Calculated properties

formula; symmetry; functional; remark; result; measured
cubic TiRhCoPb; F4̄3m; DFT (r2SCAN); not the ground state; "elastic constant C12 144.7 GPa; elastic constant C44 74.45 GPa; largest spin moment on one atom 1.682 μB; Poisson's ratio (Hill average) 0.361; longitudinal speed of sound in a polycrystal 4.569 km/s; transverse speed of sound in a polycrystal 2.131 km/s"; -
tetragonal V₂CoNi₃; P4/mmm; DFT (PBEsol); -; "elastic constant C12 78.82 GPa; elastic constant C13 176.6 GPa; elastic constant C33 347.9 GPa; elastic constant C44 150.4 GPa; Poisson's ratio (Hill average) 0.309; longitudinal speed of sound in a polycrystal 6.556 km/s"; -
tetragonal MnGaAl₂; I4/mmm; DFT-LDA; -; "elastic constant C12 124.4 GPa; elastic constant C13 67.04 GPa; elastic constant C33 255.6 GPa; elastic constant C44 81.40 GPa; largest spin moment on one atom 1.700 μB; magnetocrystalline anisotropy (positive for an easy axis) 0.021 meV/atom"; -
rhombohedral Co; R3̄m; DFT (r2SCAN); -; "elastic constant C12 203.5 GPa; elastic constant C13 115.6 GPa; elastic constant C33 405.4 GPa; elastic constant C44 90.14 GPa; largest spin moment on one atom 1.869 μB; Poisson's ratio (Hill average) 0.318"; "Co (P63/mmc): Poisson's ratio 0.3; Co (phase not stated): ordered moment 1.71 μB (for Co, net of 3d and 4s parts, neutron diffraction)"